compound & symmetry & system & measured & method & remark & result \\
\hline
SnSi2Ge3 (11-20) & P3m1 & d_slab = 8.1 Å, hydrogen termination & - & LDA & - & conduction band minimum below the vacuum level 3.46 eV \\
NaLiTa2O6 & R3 & substitutional Mg impurity at the Na site (Mg_Na), substitution level 1/4 & - & PBE & - & lattice parameter a 5.359 angstrom; lattice constant c 13.89 angstrom; mean dopant-site bond length (CN = 6) 2.193 angstrom; relative variation of the volume per atom -1.455 % \\
ilmenite-type LiNbO3 & - & neutral Nb monovacancy (V_Nb), 40-atom supercell, referenced to the pure elements & - & PBE & - & E_form 15.87 eV \\
modified-fluorite RuO2 & - & neutral O monovacancy (V_O), 24-atom cell, O-rich growth conditions & - & PBE & doubtful: it includes the strain energy of another functional's geometry & E_form 3.80 eV \\
PdF4 (110) & I41md & 9.3 Å thin film & - & PBEsol & - & theoretical electronic band gap 0.00 eV \\
BiAsSb6Se12 & Pm & - & - & MACE-MPA-0+D3(BJ) (machine-learned potential) & - & volume 26.0 Å^3/atom \\
MgB2Si2 & P21/c & neutral Si monovacancy (V_Si), cell size N_atoms = 30 & - & r2SCAN & - & average outward movement of the atoms coordinating the defect site 0.153 angstrom; maximum displacement of a host atom from its unrelaxed position 0.363 angstrom \\
Sc4Al3N7 & Immm & - & - & PBEsol & - & theoretical widest gap in the density of states around E_F 0.407 eV; theoretical energy gap between occupied and unoccupied states 0.407 eV \\
Ti3Ta3Al2C4 & P-3m1 & substitutional Ga impurity at the Al site (Ga_Al), x_Ga = 16.7% & - & PBE & - & DOS within ~0.4 eV of E_F 0.296 states/eV per atom \\
YInAlGaO6 & R3 & substitutional Mg impurity at the In site (Mg_In), substitution level 1/4 & - & PBE & - & net spin magnetization integrated over the cell 0.960 μB; max. atomic spin moment m_s 0.071 μB \\
KLaZr2O6 & I-42m & - & - & MS2 & - & volume 13.8 Å^3/atom \\
NbCo2SbS2 & Pmn21 & - & - & PBEsol & doubtful: the gap is so narrow that the bands may be crossed or inverted & theoretical direct band gap 0.364 eV \\
HfMgB4 & Immm & - & - & r2SCAN & - & DOS within ~0.4 eV of E_F 0.185 states/eV per atom \\
RhCo & P-6m2 & - & - & PET-OMat-S (machine-learned potential) & - & K_0 141 GPa \\
Si4C3Ge & P-43m & substitutional B impurity at the Si site (B_Si), substitution level 1/32 & - & PBE & doubtful & DOS within ~0.4 eV of E_F 0.172 states/eV per atom \\
Ge3Si3N8 & Pm & substitutional C impurity at the N site (C_N) (site 1 of 8), substitution level 1/16 & - & PBE0@PBE & doubtful & theoretical widest gap in the density of states around E_F 2.561 eV \\
LiAg2Cd & Fm-3m & neutral Ag-on-Cd antisite defect (Ag_Cd), cell size N_atoms = 32 & - & LDA & - & DOS within ~0.4 eV of E_F 0.310 states/eV per atom \\
beta-H2CdO2 & - & - & - & PBEsol+D3(BJ) & - & direction-averaged hole mass m_h (harmonic mean) 1.052 m₀ \\
4H-SnS2 & P63mc & - & - & LDA & - & volume 21.6 Å^3/atom \\
TaWN2 (100) & Imm2 & 8.8 Å thin film & - & PBE & - & surface formation energy 2.21 J/m^2 \\
Ti & P6/mmm & - & - & PBEsol & - & DOS within ~0.2 eV of E_F 1.003 states/eV per atom \\
BaGa2H2 & P-3m1 & substitutional F impurity at the H site (F_H), substitution level 1/12 & - & LDA & doubtful: it includes the strain energy of another functional's geometry & substitution energy -4.14 eV \\
W2Se3S & Cm & atomically thin sheet, 1-layer-thick film & - & PBE+D3(BJ) & - & energy of cleavage 0.58 J/m^2 \\
CuAl5O8 & Pmna & - & - & HSEsol & - & theoretical electronic band gap 2.33 eV \\
Sc2GaAlS6 & R3 & neutral Ga-on-Sc antisite defect (Ga_Sc) (site 1 of 2), cell size N_atoms = 30 & - & PBEsol & - & average outward movement of the atoms coordinating the defect site -0.075 angstrom; maximum displacement of a host atom from its unrelaxed position 0.079 angstrom \\
YSc5N6 & P-3m1 & - & - & optB86b-vdW & - & DOS within ~0.4 eV of E_F 0.035 states/eV per atom \\
TaN & P63/mmc & (10-10) surface, 5.0 Å film & - & PBEsol & - & surface formation energy 2.37 J/m^2 \\
4H-NbSe2 & P-6m2 & sheet, 3 layers & - & PBE+D3(BJ) & doubtful: differences from other cells or methods may come from unequal k-meshes, smearings or other settings & energy of cleavage 0.63 J/m^2 \\
CdGeCl6 & R3 & - & - & PBE+D3(BJ) & - & K_0 15 GPa \\
Ge2STe (010) & Cm & 6.0 Å thin film & - & LDA & - & ionization energy 5.26 eV \\
β-Si3N4 (0001) & - & 5.8 Å thin film & Si3N4 (phase not stated): mean surface energy 1.8 J/m² (powder, clean, not oxidised) & PET-MAD-S 1.6+D3(BJ) (machine-learned potential) & - & surface formation energy 3.12 J/m^2 \\
GaIn6P7 & R3m & neutral P monovacancy (V_P) (site 2 of 7), cell size N_atoms = 42 & - & AM05 & doubtful & net spin magnetization integrated over the cell 0.005 μB; max. atomic spin moment m_s 0.001 μB \\